Calculated properties

* Zr2OS3 (space group P2_1/m): HSE06 with spin-orbit coupling where it matters, at 300 K density-of-states mass of the electrons in HSE06 3.15 mₑ
* HfSeS (space group P21/m), carriers: electrons: HSE06 with spin-orbit coupling where it matters, at 300 K density-of-states mass of the electrons in HSE06 1.61 mₑ
* ordered In0.5Ga0.5F3 (space group R-3): HSE06 with spin-orbit coupling where it matters, at 300 K density-of-states mass of the electrons in HSE06 0.51 mₑ
* NaSbSe2 (space group P3_112), carriers: both: HSE06 with spin-orbit coupling where it matters, at 300 K density-of-states mass of the electrons in HSE06 0.78 mₑ, density-of-states mass of the holes in HSE06 3.43 mₑ
* CuSiPS (space group R3m): HSE06 with spin-orbit coupling where it matters, at 300 K density-of-states mass of the electrons in HSE06 1.41 mₑ
* Ca3HfSn2N6 (space group P-3m1): HSE06 with spin-orbit coupling where it matters, at 300 K density-of-states mass of the electrons in HSE06 1.94 mₑ
* LiBeSb (space group P6_3mc): HSE06 density-of-states mass of the electrons in HSE06 2.45 mₑ, complexity factor of the electrons in HSE06 15.0, electron mass in HSE06, in the lightest direction 0.30 mₑ, electron mass in HSE06, in the heaviest direction 1.46 mₑ, least vertical distance from the electrons' band to the next, near its edge, in HSE06 0.06 eV, assured complexity factor of the electrons in HSE06 15.0
* NaLu6Sn2N9 (space group P-31m), carriers: electrons: HSE06 with spin-orbit coupling where it matters, at 300 K density-of-states mass of the electrons in HSE06 0.96 mₑ
* CaGa2Si2As4 (space group R-3m), carriers: electrons: HSE06 with spin-orbit coupling where it matters, at 300 K density-of-states mass of the electrons in HSE06 0.65 mₑ
* GeSiAs2 (space group Pm), carriers: electrons: HSE06 with spin-orbit coupling where it matters, at 300 K density-of-states mass of the electrons in HSE06 1.35 mₑ
* In2Se3 (space group Cmc21), carriers: both: HSE06 with spin-orbit coupling where it matters, at 300 K density-of-states mass of the electrons in HSE06 0.27 mₑ, density-of-states mass of the holes in HSE06 2.47 mₑ
* GeSe (space group Pmc21), carriers: electrons: HSE06 with spin-orbit coupling where it matters, at 300 K density-of-states mass of the electrons in HSE06 0.39 mₑ
* 2H-WS2: HSE06 with spin-orbit coupling where it matters, at 300 K density-of-states mass of the electrons in HSE06 1.73 mₑ
* ordered GeSe0.5S0.5 (space group P2_1/m), carriers: electrons: HSE06 with spin-orbit coupling where it matters, at 300 K density-of-states mass of the electrons in HSE06 1.30 mₑ
* InSiPS (space group Pmn2_1): HSE06 with spin-orbit coupling where it matters, at 300 K density-of-states mass of the electrons in HSE06 0.73 mₑ
* ScSbTe2I2 (space group C2/m), carriers: electrons: HSE06 with spin-orbit coupling where it matters, at 300 K density-of-states mass of the electrons in HSE06 1.06 mₑ
* SbTeI (space group Pnma), carriers: electrons: HSE06 with spin-orbit coupling where it matters, at 300 K density-of-states mass of the electrons in HSE06 1.26 mₑ
* HfS2 (space group P6_3/mmc): HSE06 with spin-orbit coupling where it matters, at 300 K density-of-states mass of the electrons in HSE06 3.33 mₑ
* InSiAsS (space group R3m): HSE06 with spin-orbit coupling where it matters, at 300 K density-of-states mass of the electrons in HSE06 1.11 mₑ
* NaLi2In3Se3S3 (space group I2_12_12_1): HSE06 with spin-orbit coupling where it matters, at 300 K density-of-states mass of the electrons in HSE06 0.28 mₑ
* HfSnS3 (space group Pnma), carriers: electrons: HSE06 with spin-orbit coupling where it matters, at 300 K density-of-states mass of the electrons in HSE06 1.70 mₑ
* Al2Si7C7N2 (space group P3m1): HSE06 with spin-orbit coupling where it matters, at 300 K density-of-states mass of the electrons in HSE06 1.12 mₑ
* Ge2As2Se5 (space group P-3m1): HSE06 with spin-orbit coupling where it matters, at 300 K density-of-states mass of the electrons in HSE06 1.15 mₑ
* In2Si2O7 (space group C2/m): HSE06 density-of-states mass of the electrons in HSE06 0.38 mₑ, complexity factor of the electrons in HSE06 1, electron mass in HSE06, in the lightest direction 0.37 mₑ, electron mass in HSE06, in the heaviest direction 0.43 mₑ, assured complexity factor of the electrons in HSE06 1, assured density-of-states mass of the electrons in HSE06 0.38 mₑ
* LiCu2Si3P3S3 (space group P31m), carriers: electrons: HSE06 with spin-orbit coupling where it matters, at 300 K density-of-states mass of the electrons in HSE06 2.12 mₑ
* Nb2Se9 (space group P-1): HSE06 with spin-orbit coupling where it matters, at 300 K density-of-states mass of the electrons in HSE06 2.68 mₑ
* Ge3N4 (space group I-43d): HSE06 with spin-orbit coupling where it matters, at 300 K density-of-states mass of the electrons in HSE06 0.24 mₑ
* ZrSe2S (space group P2_1/m), carriers: electrons: HSE06 with spin-orbit coupling where it matters, at 300 K density-of-states mass of the electrons in HSE06 0.93 mₑ
* HfSn2S4 (space group Pnma), carriers: electrons: HSE06 with spin-orbit coupling where it matters, at 300 K density-of-states mass of the electrons in HSE06 2.38 mₑ
* ordered Ga1.5Al0.5O3 (space group R-3), carriers: electrons: HSE06 with spin-orbit coupling where it matters, at 300 K density-of-states mass of the electrons in HSE06 0.30 mₑ
* Cd2GaF7 (space group C2/m): HSE06 with spin-orbit coupling where it matters, at 300 K density-of-states mass of the electrons in HSE06 0.46 mₑ
* AlSi2C2N (space group P3m1): HSE06 with spin-orbit coupling where it matters, at 300 K density-of-states mass of the electrons in HSE06 0.78 mₑ